First-principles data

According to DFT (r2SCAN), amorphous InGaZnO4 (cooled at 270 K/ps) (remark: a learned potential made the glass) has a fraction of Zn atoms with coordination number 3 of 4 %, a fraction of Zn atoms with coordination number 4 of 78 %, a fraction of Zn atoms with coordination number 5 of 17 % and a fraction of Zn atoms with coordination number 6 of 2 %. According to optB88-vdW//rev-vdW-DF2, CHOH* dissociation into CH* + OH* on the nitrogen-terminated (10-11) surface of ε-TaN (remark: not checked against measurements) has a reaction energy at infinite separation of the adsorbed species of -2.37 eV. According to r²SCAN+rVV10, C2H2 adsorbed on bare NiSi(010), in the setting Pnma, whose b is the shortest axis (coverage 0.89 per nm², intact) (remark: the thin slab distorts; the surface is metastable, as it has a lower form) has an E_def(surface) of 0.25 eV, an adsorbate contribution to the deformation energy of 2.89 eV, a ΔE_int of the deformed adsorbate and slab of -6.23 eV, a nonlocal dispersion component of E_ads of -0.20 eV, an adsorption ΔZPE of 0.11 eV and a highest harmonic vibrational frequency of the adsorbate of 3098 cm⁻¹. At the PBEsol on r²SCAN+rVV10 geometries level, a substrate-free Hf0.5Zr0.5O2 film with a thickness of 6 cation layers, cut parallel to the (001) plane of the polar Pca21 crystal (polar axis c, Hf and Zr in alternate planes, 1×2 cell, with 2 × (OH⁻ added on the positive face and H⁺ added on the negative face), doped with 1 Si for Hf per 53 Å² cell, dopants in the outermost cation layer at the polarization's negative face) (remark: not checked against measurements; includes a lasting rearrangement of the host) shows an energy of solution of silicon from α-cristobalite, releasing monoclinic HfO2 of -0.749 eV per Si. At the RPBE on rescaled r²SCAN geometries level, a free-standing 0.45 nm thick (100) film of IrAl (Pm-3m) (3 atomic layers, both faces Al-terminated, 300 K, current along [010]) (remark: not checked against measurements) shows a ballistic-limit G/W of 6.16 G₀/nm, a G_ballistic/A of 1.05 ×10¹⁵ S/m², a Sharvin conductance per unit area relative to the bulk value of 3.04 and a ratio of electrical conductivity to that of the bulk for a common constant relaxation time of 1.97. According to detailed balance with unit sticking on optB88-vdW//rev-vdW-DF2, the AlBr adsorbate on Mo(321) (remark: the same calculation in rev-vdW-DF2 missed its lab check on binding energies; some starts fell apart, so it may be short-lived) has a log10 k_des (s⁻¹) at 200 °C of -22.0, a log10 k_des (s⁻¹) at 300 °C of -15.4 and a log10 k_des (s⁻¹) at 400 °C of -10.7. At the r²SCAN+rVV10 level, the reaction Si-O + H2O → Si-OH + H-O of one molecule with one Si-O bond in a-SiO2 (at a representative 1.62 Å Si–O bond, attacked Si coordinated by 4 O, leaving O by 2 Si, Si–O–Si angle 128°, before adsorption of the molecule) (remark: a learned potential made the glass) shows a QTAIM charge of the attacked Si center of 3.27 e and an atoms-in-molecules (AIM) net charge of the leaving oxygen of -1.63 e. According to harmonic transition-state theory on optB88-vdW//rev-vdW-DF2, the reaction CCHCHCHCH(C)O* + O* → CCHCCHCH(C)O* + OH* on the Ru(10-15) surface (remark: the same calculation in rev-vdW-DF2 missed its lab check on barriers; a much lower path may exist) has a lg(k_f/s⁻¹) at 200 °C, site-normalised, unit coverages of -7.3, a lg(k_f/s⁻¹) at 300 °C, site-normalised, unit coverages of -3.8, a lg(k_f/s⁻¹) at 400 °C, site-normalised, unit coverages of -1.3 and a lg(k_rev/s⁻¹) at 300 °C, site-normalised, unit coverages of 3.0. At the DFT (r2SCAN) level, an O atom (bonded to 2 In and 1 Ga; 3.89 Å from the defect) at an O vacancy holding two H (charge +2; as one H on metal and a hydroxyl; the missing O was bonded to 1 In and 3 Zn; nearest metals Zn at 1.8 Å, In at 2.0 Å, Zn at 2.4 Å, Zn at 2.4 Å and In at 3.6 Å) in amorphous mixed oxide of indium, gallium and zinc in the atomic proportions 5:1:6 (remark: such values missed their lab check; a learned potential made the glass; includes a lasting rearrangement of the glass) shows a ¹⁷O quadrupole coupling constant (C_Q) of 2.38 MHz and an electric-field-gradient (EFG) asymmetry η of 0.71. At the r²SCAN+rVV10 level, the reaction PH3(g) → PH2* + H* (dissociative adsorption) at facing atoms of two dimer rows (bare Si and bare Si) on clean Si(001) 2×1 (2.36 nm² surface cell) shows a R(P-Si) in the transition-state geometry, new bond of 2.30 Å, a R(H-Si) in the transition-state geometry, new bond of 1.83 Å, a TS bond length of the P–H bond that is cleaved of 1.76 Å and a lower bound on the magnitude of the imaginary frequency at the transition state of 868 cm⁻¹. According to PBEsol on r²SCAN geometries, the (0001) I2 intrinsic stacking fault in beryllium oxide (BeO) (P6_3mc) (ε_∥ = +2% (biaxial, in-plane, tension positive)) has a change in electron potential energy across the fault in the direction of the cation face of -0.335 eV. According to DFT (r2SCAN), tungsten (W) (Im-3m) (pure shear stress on the (001) plane in the [100] direction) has an E_strain at shear strain γ = 21% of 333.1 meV atom⁻¹, an E_strain at shear strain γ = 23.7% of 421.6 meV atom⁻¹, an E_strain at shear strain γ = 24.5% of 448.2 meV atom⁻¹, an E_strain at shear strain γ = 25.4% of 480.4 meV atom⁻¹, an E_strain at shear strain γ = 26.2% of 515.5 meV atom⁻¹ and an E_strain at shear strain γ = 28% of 516.6 meV atom⁻¹. At the r²SCAN with HSE06 band edges level, a substitutional Si impurity at the O site (SiO) in cubic yttrium oxide (Ia-3) (at the chemical-potential limit giving the lowest formation energy, Δμ(Si) = -0.2 eV, Δμ(O) = -5.38 eV (elemental references)) (remark: an unsure finite-size correction; not checked against measurements) shows a formation energy (charge +6, Fermi level at VBM) of -14.15 eV, a formation energy (charge +5, Fermi level at VBM) of -12.17 eV, a formation energy (charge +4, Fermi level at VBM) of -10.09 eV and an energy of defect formation with the Fermi level at the gap centre of 1.22 eV. According to PBEsol on HSE06 geometries, the F-C pair (FO–CO) in baddeleyite-type hafnium oxide (charge 0, spin 1/2, on the O site with 4 Hf at a mean 2.20 Å and the O site with 3 Hf at a mean 2.08 Å, about C1 symmetry, nucleus: Hf with 5 O at 2.07 to 2.17 Å, 1 F at 2.21 Å and 1 C at 2.23 Å, 2.23 Å from the atom with the most spin) (remark: this charge is never the stable one) has a spin-up minus spin-down electron count in the atom's Voronoi cell of 0.055 electrons. At the r²SCAN + T-matrix and Boltzmann transport level, a substitutional Ag impurity at the Al site (AgAl) in aluminum nitride (AlN) ([defect] = 1×10²⁰ cm⁻³, q = -2, ignoring scattering from mobile carriers) (remark: this method missed its lab check on dopants that give free carriers; the defect's scattering is probably a little low) shows a defect contribution to the mean phonon scattering rate at 2 THz of 11 ns⁻¹, a defect contribution to the mean phonon scattering rate at 3 THz of 290 ns⁻¹, a defect contribution to the mean phonon scattering rate at 4 THz of 42 ns⁻¹, a defect contribution to the mean phonon scattering rate at 6 THz of 73 ns⁻¹, a defect contribution to the mean phonon scattering rate at 8 THz of 140 ns⁻¹ and a defect contribution to the mean phonon scattering rate at 12 THz of 150 ns⁻¹. At the r²SCAN+rVV10 level, a substrate-free ZrO2 film with a thickness of 8 cation layers, cut parallel to the (011) plane of the polar Pca21 crystal (polar axis c, with 1 × (O²⁻ added on the positive face and O²⁻ taken off on the negative face) per 38 Å² cell) (remark: the same calculation in HSE06 missed its lab check; it may have no barrier to the lower form; only metastable; the k-mesh can miss a band edge) shows a bulk-referenced IP on the positive side of the polarization of 7.22 eV and an IP (bulk VBM, P⁻ surface) of 5.79 eV. At the scalar-relativistic r²SCAN level, a two-atom system of uncharged S and Tc in free space (lowest-lying state found, unrestricted orbitals) shows an expectation value of the S² operator with the atoms 0.6 Å apart of 3.75, an expectation value of the S² operator with the atoms 0.7 Å apart of 0.75, an expectation value of the S² operator with the atoms 0.8 Å apart of 3.76, an expectation value of the S² operator with the atoms 0.9 Å apart of 3.76, an expectation value of the S² operator with the atoms 1 Å apart of 0.76 and an expectation value of the S² operator with the atoms 1.1 Å apart of 0.77. According to r²SCAN+rVV10, 1H-WS2 monolayer, free-standing, with one top-side S point vacancy and one Co atom (at the top of the penetration barrier) has a height above the mid-plane of the sheet of -0.14 Å, a Q_B(Co) of 0.14 e, a m_Hirshfeld(Co) of 0.62 μ_B, a net spin magnetization of 1 μ_B, a d_min(Co–W) of 2.19 Å and a d_min(Co–S) of 2.25 Å. At the BEEF-vdW on rev-vdW-DF2 geometries level, an ordered monolayer of the alcohol C8H18O (R-OH → RO* + H*, R = octyl, H* on a surface anion) on unmodified Cu2O (111) surface (grafting density 4.84 molecules/nm², 3 per simulation cell) (remark: this kind of calculation missed its lab check; such changes were mostly too negative; a non-stoichiometric surface may be more stable; not every molecule is bonded to the surface; protons moved, so the layer isn't quite the equation's product; includes a rearrangement of the surface) shows a ΔΦ (vacuum level shift, no band bending) of -1.71 eV. According to DFT (r2SCAN), an O atom (bonded to 1 In, 2 Ga and 1 Zn at 1.82 to 2.31 Å) in amorphous mixed oxide of indium, gallium and zinc in the atomic proportions 2:2:1 (no defects, quench #6) (remark: such values missed their lab check; a learned potential made the glass; the sign means little, as η is near 1) has a ¹⁷O quadrupole coupling constant (C_Q) of 2.42 MHz and an electric-field-gradient (EFG) asymmetry η of 0.97. At the scalar-relativistic r²SCAN level, a two-atom system of uncharged La and Hg in free space (zero of energy at infinitely separated atoms, lowest electronic state obtained) (remark: not checked against measurements) shows an interatomic potential at 0.4 Å of 9392.3 eV, an interatomic potential at 0.45 Å of 6585.1 eV, an interatomic potential at 0.5 Å of 4771.5 eV, an interatomic potential at 0.6 Å of 2637.0 eV, an interatomic potential at 0.7 Å of 1520.5 eV and an interatomic potential at 0.8 Å of 922.8 eV. According to DFT (r2SCAN), the vacancy-N pair (VO–NO) in zircon-type hafnium silicate (charge -1, atom: N with 1 Si at 1.67 Å and 2 Hf at 2.03 to 2.11 Å, part of the defect) has a net Bader charge on N in the ground state of -1.91 e. According to HSE06 ΔSCF on r²SCAN+rVV10 geometries, an F atom (in F5Mo; bonded to Mo; one of 2 alike) of the adsorbed product of the step MoF6 → MoF5* + F* on clean α-Al2O3(0001) surface (coverage 0.73 × 10¹⁴ cm⁻²) (remark: not checked against measurements; the product may have lower forms; less sure, as electrons probably drifted into a level that the hole pulls down) has a ΔBE(F 1s) vs. F bonded to Mo in MoF6(g) of -3.44 eV. According to hybrid DFT (HSE06), In-site Al near the a-HfO2/a-In2O3 interface (z = 6.7 Å into amorphous In2O3, with z = 0 at interface 1) (remark: one site in one model; shallow levels aren't counted) has a stable charge q between the valence and conduction band edges of a-In2O3 of 0.00 e.